1. NbBr4 (C2/m), electrons: r2SCAN + spin-orbit coupling (remark: The undoped crystal's own electrons and holes change the coefficient by 10 μV/K or more up to 10¹⁸ per cm³ at 900 K, and the second set's often at heavier doping and lower temperature too. Those values hang on the gap, and on giving electrons and holes the same relaxation time. r2SCAN usually makes a gap too narrow. HSE06 gives these bands a gap of 1.75 eV) Seebeck coefficient S at T = 900 K and doping concentration 1e+18 cm⁻³ -559 μV K⁻¹, Seebeck coefficient S at T = 900 K and doping concentration 1e+19 cm⁻³ -516 μV K⁻¹, Seebeck coefficient S at T = 900 K and doping concentration 1e+20 cm⁻³ -327 μV K⁻¹, Seebeck coefficient S at T = 900 K and doping concentration 1e+21 cm⁻³ -132 μV K⁻¹
2. TiSe3 (P21/m, No. 11), electron transport: HSE06 + spin-orbit coupling Seebeck coefficient S at T = 900 K and doping concentration 1e+18 cm⁻³ -196 μV K⁻¹, Seebeck coefficient S at T = 900 K and doping concentration 1e+19 cm⁻³ -305 μV K⁻¹, Seebeck coefficient S at T = 900 K and doping concentration 1e+20 cm⁻³ -322 μV K⁻¹, Seebeck coefficient S at T = 900 K and doping concentration 1e+21 cm⁻³ -148 μV K⁻¹
3. Ba3Al2S6 (C2/c, No. 15), p-type carriers: HSE06 + spin-orbit coupling Seebeck coefficient S at T = 900 K and doping concentration 1e+18 cm⁻³ 718 μV K⁻¹, Seebeck coefficient S at T = 900 K and doping concentration 1e+19 cm⁻³ 519 μV K⁻¹, Seebeck coefficient S at T = 900 K and doping concentration 1e+20 cm⁻³ 323 μV K⁻¹, Seebeck coefficient S at T = 900 K and doping concentration 1e+21 cm⁻³ 141 μV K⁻¹
4. Li2PtH2 (Immm), holes: HSE06 + spin-orbit coupling Seebeck coefficient S at T = 900 K and doping concentration 1e+18 cm⁻³ 15 μV K⁻¹, Seebeck coefficient S at T = 900 K and doping concentration 1e+19 cm⁻³ 15 μV K⁻¹, Seebeck coefficient S at T = 900 K and doping concentration 1e+20 cm⁻³ 14 μV K⁻¹, Seebeck coefficient S at T = 900 K and doping concentration 1e+21 cm⁻³ 9 μV K⁻¹